Simulation summary

Task: estimate the optB86b-vdW result for a neutral In vacancy in CuPt-ordered InGaAs2 (space group R3m) (28-atom cell, from the pure elements) (remark: doubtful: it includes the strain energy of another functional's geometry).
Answer: formation enthalpy 2.32 eV

Task: estimate the PBEsol+D3 result for a neutral Al vacancy (site 2 of 2) in InGa3Al2N6 (space group Cm) (36-atom cell, from the pure elements) (remark: doubtful: it includes the strain energy of another functional's geometry).
Answer: formation enthalpy 9.69 eV

Task: estimate the MACE-MPA-0 (machine-learned potential) result for a neutral vacant Lu site in LuScNi2Sb2 (space group No. 160) (relative to the pure elements, supercell of 24 atoms).
Answer: formation enthalpy 3.38 eV

Task: estimate the LDA result for a neutral Si vacancy (next to 1 C) in Si3CGe2 (space group P3m1) (24-atom cell, from the pure elements) (remark: doubtful: it includes the strain energy of another functional's geometry).
Answer: formation enthalpy 1.86 eV

Task: estimate the PBE result for a neutral vacant Ta site in a sheet of TaAsBr (relative to the pure elements, supercell of 36 atoms).
Answer: formation enthalpy 0.92 eV

Q: What does PBE give for a neutral vacant P site in Li2TaPO6 (space group No. 146) (relative to the pure elements, supercell of 40 atoms) (remark: doubtful: it includes the strain energy of another functional's geometry)?
A: The formation enthalpy is 14.47 eV.

Q: What does MACE-MPA-0 (machine-learned potential) give for a neutral vacant In site (11-fold site) in Ni2In3 (space group No. 164) (supercell size: 30 atoms, chemical potential limit: Ni-rich)?
A: The formation enthalpy is 0.90 eV.

Q: What does MACE-MPA-0 (machine-learned potential) give for a neutral Ti-on-Zr antisite defect in ZrTiN2 (space group No. 123) (relative to the pure elements, supercell of 32 atoms)?
A: The formation enthalpy is -0.11 eV.

Q: What does revTPSS give for neutral interstitial O in TaMoN2 (space group No. 25) (relative to the pure elements, supercell of 32 atoms) (remark: doubtful: it includes the strain energy of another functional's geometry)?
A: The formation enthalpy is 3.76 eV.

Q: What does PBEsol give for a neutral Th vacancy in YTh3 (space group Pm-3m) (32-atom cell, Th-rich)?
A: The formation enthalpy is 1.97 eV.

Task: estimate the LDA result for a neutral Se-on-S antisite defect (next to 3 Zr) in ZrSnS2Se2 (space group No. 156) (relative to the pure elements, supercell of 24 atoms) (remark: doubtful: it includes the strain energy of another functional's geometry).
Answer: formation enthalpy 0.53 eV

Q: What does PET-MAD-S 1.6 (machine-learned potential) give for a neutral N interstitial in Hf5ZrN6 (space group P2/m) (24-atom cell, from the pure elements)?
A: The formation enthalpy is 3.23 eV.